Hg3SeTe2 (space group I-4m2) / Stillinger-Weber (force field) / average volume per atom 31.8 Å³/atom
Ta3Si5Ge (space group C2) / DFT-r2SCAN / bulk elastic modulus 190 GPa
In3AlP2Sb2 (space group P3m1), +1% biaxial strain in the (10-10) plane, other dimensions held / B3PW91 (remark: doubtful) / computed VBM–CBM gap 0.55 eV
Ba2Zn7Cd (space group P-4m2), +2% uniaxial strain along [110] / DFT-r2SCAN / ⟨ε⊥⟩ -0.970 %